Computed values

Within LAK on r2SCAN geometries, an O atom (bonded to 2 In and 2 Zn at 2.02 to 2.26 Å) in amorphous InGaZnO_x (In/Ga/Zn molar ratio 1/1/2) (defect-free, quenched sample 2) (remark: such values missed their lab check; a learned potential made the glass; the sign means little, as η is near 1) is found to have a C_Q(¹⁷O) of 2.86 MHz.

Within HSE06 on r2SCAN geometries, the O atom (of those within 4 Å) whose 1s level changes most at an O vacancy holding one H (charge +1) in low-density a-InGaZnO₄ (ρ = 5.53 g/cm³) (remark: such values missed their lab check; a learned potential made the glass; some sites aren't minima in HSE06; some sites include a lasting rearrangement of the glass) is found to have a ¹⁷O C_Q magnitude (mean of 24 sites) of 4.02 MHz, a smallest magnitude of C_Q = e²qQ/h for ¹⁷O among 24 sites of 1.03 MHz, a largest absolute ¹⁷O NQCC (C_Q) of 24 oxygen sites of 6.76 MHz, a 1σ spread in the magnitude of C_Q(¹⁷O) across 24 sites of 1.40 MHz, a mean magnitude of the ¹⁷O quadrupolar coupling constant C_Q over the 4 sites coordinated by 3 In and 1 Zn of 3.39 MHz and a size of the quadrupole coupling C_Q of ¹⁷O (mean over the 5 sites where it's bonded to 1 In, 1 Ga and 1 Zn) of 5.07 MHz.

wurtzite GaN with 33.3% Sc on the cation sublattice ((0001) film at +2% biaxial strain, one quasi-random Ga32Sc16N48 cell) was studied in r2SCAN+rVV10, where its calculated density equals 5.038 g/cc, its ω_eff,⊥ of the polar phonons (⊥ c) equals 519 cm⁻¹ and its effective polar phonon frequency for E ∥ c equals 428 cm⁻¹.

the gas-phase dissociation GaMe(OH)2 → Ga(OH)2 + CH3 was studied in ωB97M-V//ωB97X-D3(BJ) (remark: not checked against measurements), where its bond dissociation energy D_0 equals 3.25 eV.